{"compound": "the gas-phase ligand exchange Ni(CH2CHCH2)2 + SiH3N(CH3)2 → Ni(CH2CHCH2)(N(CH3)2) + SiH3CH2CHCH2", "method": "transition-state theory with Eckart tunneling on PW6B95-D3(BJ)//ωB97X-D3(BJ) (ωB97X-V for some structures)", "remark": "not checked against measurements; another path may be far faster", "log10 k at 100 °C (high-pressure limit, k in cm³ molecule⁻¹ s⁻¹)": -33.7, "log10 k at 200 °C (high-pressure limit, k in cm³ molecule⁻¹ s⁻¹)": -30.1, "log10 k at 300 °C (high-pressure limit, k in cm³ molecule⁻¹ s⁻¹)": -27.7, "log10 k at 400 °C (high-pressure limit, k in cm³ molecule⁻¹ s⁻¹)": -25.9}
{"compound": "reaction MoH2(cyclo[CCHCHCHCH])(Cp)* → MoH2(Cp)* + cyclo[CCHCHCHCH]* on Si-terminated Mo5Si3(110)", "method": "optB88-vdW//rev-vdW-DF2", "remark": "the same calculation in rev-vdW-DF2 missed its lab check", "energy barrier for the surface reaction from the adsorbed initial state [eV]": 0.45}